Calculated properties

## AgGa2Al2 (R-3m)
r2SCAN meta-GGA results
E_form: 0.08 eV per atom

## ZnSnBiSb (R3m)
r2SCAN+rVV10 results
worst-axis ρ0λ: 86.8 ×10⁻¹⁶ Ω m²

## Co₃Pt (C2/m)
r2SCAN meta-GGA results
real permittivity ε′ at 633 nm: -12
imaginary relative permittivity (2nk) at 633 nm: 23

## Y₃BiO₇ (Cmcm)
r2SCAN shifted to the HSE06 gap results
direct absorption onset at α = 1 μm⁻¹: 3.23 eV
calculated absorption onset energy minus bandgap: 0.35 eV
direct absorption onset at α = 10 μm⁻¹: 3.86 eV
optical absorption coefficient for vertical transitions at a wavelength of 589 nm: 0.00 per μm
ideal solar conversion efficiency of a 0.5 micron thick PV cell without phonon-assisted absorption: 2.4 %